tetragonal SiTe₂ (space group I4/mcm); PBEsol (remark: doubtful); electronic density of states near the Fermi level (within about 0.2 eV) 0.425 states/eV per atom
La3Fe2Ge4 (space group C2/m); BEEF-vdW; electronic density of states near the Fermi level (within about 0.2 eV) 0.839 states/eV per atom; near-EF spin polarization -21.05 %; maximum site-projected spin moment 0.629 μB
orthorhombic TiHf₃C₃N (space group Amm2); AM05; electronic density of states near the Fermi level (within about 0.2 eV) 0.197 states/eV per atom
L12 Fe3Ga (space group Pm-3m), -2.25% uniaxial strain along [111], other dimensions held; LDA (VWN); electronic density of states near the Fermi level (within about 0.2 eV) 0.693 states/eV per atom; Fermi velocity averaged over the Fermi surface 2.564 10⁵ m/s; near-EF spin polarization 7.12 %; maximum site-projected spin moment 2.221 μB [measured: unstrained Fe3Ga (Fm-3m): ordered moment 1.5 μB (for Fe, 298 K, site A)]